Simulation summary

Formula & Symmetry & System & Theory & Remark & Result \\
\hline
Pd$_9$Cu$_2$Bi & P4/mmm & - & PBEsol & - & density of states within about 0.4 eV of the Fermi level 0.845 states/eV per atom \\
TiNb$_2$Ru$_4$Al & R-3m & Hg incorporated on the Al sublattice, substituted fraction x = 1/4 & HSE06 & - & substitution energy 2.62 eV \\
wolframite-type GaTaO4 & P2/c & (010) surface, 16.7 Å film & r2SCAN & - & surface energy 1.51 J/m² \\
Cr$_3$C$_2$ & Cmcm & (110) surface plane, film thickness 8.0 Å & PBEsol & - & work function 4.36 eV \\
Mg$_2$SiO$_4$ & Cmc2$_1$ & Re incorporated on the Mg sublattice (4-fold site), substituted fraction x = 1/12 & PBEsol & - & net spin moment of the cell 3 μB; largest spin moment on one atom 1.562 μB \\
Pt$_3$Ag$_5$ & R-3m & neutral H in an interstitial position, periodic cell with 32 atoms & HISS & - & density of states within about 0.4 eV of the Fermi level 0.268 states/eV per atom \\
NbW$_2$Mo$_2$S$_{10}$ & Cm & two-dimensional crystal, 1L & r²SCAN+D3(BJ) & - & mean distance to the nearest neighbour 2.407 Å; height between the outermost atoms 3.121 Å; lattice constant a 3.214 Å; lattice constant b 27.87 Å \\
ScMo2AlIn3 & Fmm2 & - & r2SCAN & - & mean distance from In to its 9 nearest neighbours 2.895 Å \\
MgIn$_2$HfO$_6$ & R3 & - & HISS & - & computed widest gap near the Fermi level 5.130 eV; computed gap between filled and empty levels 5.130 eV \\
FeAlGe & P4/nmm & - & LDA & - & density of states within about 0.4 eV of the Fermi level 0.659 states/eV per atom \\
Y$_2$Hf$_2$N$_3$ & C2/m & - & PBEsol & without LO-TO splitting & highest zone-center phonon 562 cm⁻¹ \\
Sc$_3$AgZn$_8$ & P3m1 & - & PET-OMat-S (machine-learned potential) & - & volume 16.7 Å³ per atom \\
CoPdNi$_5$ & R3m & (11-20) surface plane, film thickness 6.3 Å & r2SCAN & - & magnetic moment 0.91 μB per atom \\
Ba$_2$NiGe & R3m & (11-20) surface plane, film thickness 4.3 Å & PBEsol & - & work function 2.58 eV \\
ordered Mg$_{0.25}$Zn$_{0.75}$O & - & thin film exposing the (100) face, approximately 11 Å thick, with Sn on the outermost Zn sites & PBEsol & - & computed band gap 1.40 eV \\
Hf$_2$ZrC$_2$N & P-3m1 & (11-20) surface plane, film thickness 4.9 Å & r2SCAN & - & density of states within about 0.2 eV of the Fermi level 0.411 states/eV per atom \\
CrMn$_2$Al & P4/mmm & (110) surface plane, film thickness 8.0 Å & PBEsol & doubtful & computed band gap 0.00 eV \\
hexagonal perovskite RbCoCl$_3$ & P6$_3$/mmc & (11-20) surface plane, film thickness 10.4 Å & HISS & - & magnetic moment 0.60 μB per atom \\
alpha-Si$_3$N$_4$ & P31c & In incorporated on the Si sublattice (site 2 of 2), substituted fraction x = 1/12 & r2SCAN & - & lattice constant a 7.938 Å; lattice constant c 5.652 Å; mean distance from the doped site to its 4 nearest neighbours 2.037 Å; change in volume per atom 4.944 % \\
NbTeSeI2 & C2/m & sheet, 1 layer & MACE-MPA-0+D3(BJ) (machine-learned potential) & - & formation energy -0.57 eV per atom \\
YSc2In3N6 & Cm & neutral N vacancy (next to 3 In, 2 Sc and 1 Y), 24-atom cell & WC & doubtful & net spin moment of the cell 0.002 μB; largest spin moment on one atom 0.000 μB \\
ordered MgSe$_{0.5}$Te$_{0.5}$ & R3m & (11-20) surface plane, film thickness 15.3 Å & TASK & - & ionization energy 6.11 eV \\
ordered In$_{0.6}$Ga$_{0.4}$As$_{0.2}$Sb$_{0.8}$ & Cm & (010) surface plane, film thickness 4.4 Å & r2SCAN & - & computed smallest direct gap 1.570 eV \\
Pd$_7$Ni$_5$ & C2/m & (100) surface plane, film thickness 5.4 Å & SOGGA & - & work function 4.96 eV \\